ordered TiSi0.5Ge0.5 (P2/m) | GGA-PBEsol | lowest optical phonon at the zone centre (negative if imaginary) 101.0 cm⁻¹